Within SOGGA, a (10-10) surface slab of Ti-In-Al compound Ti3In3Al2 (with a thickness of about 13 Å, orientation given in the ordered crystal's own axes) is found to have a vacuum work function of 3.90 eV.
Within r2SCAN meta-GGA, the (001) face of Zr-Al compound Zr4Al [#87] (film thickness 6.4 Å) is found to have a vacuum work function of 3.61 eV.
The (11-20) face of LaZnAsN [#160] (film thickness 7.9 Å) was studied in r2SCAN+SOC, where its vacuum work function equals 3.99 eV.
The (100) surface of D022 VPd3 [I4/mmm] (5.7 Å film) was studied in BLYP (remark: not the ground state; doubtful), where its vacuum work function equals 4.14 eV.